When LaSn2Sb (No. 123) is calculated with r2SCAN+rVV10, the ρλ figure of merit along the worst transport axis is 12.5 ×10⁻¹⁶ Ω m².